DFT results

crystal; case; functional; remark; thermodynamic charge-state transition energy (+2/0) from the top of the silicon valence band [eV]
an O vacancy with added H and OH near the interface of SiO2 on Si(001) (model 3); 0.4 Å into the amorphous SiO2 from interface 1; r2SCAN; "one site in one model; one charge is only metastable; a lower structure may be missing; its depth differs with its charge; the same calculation in HSE06 missed its lab check"; -0.77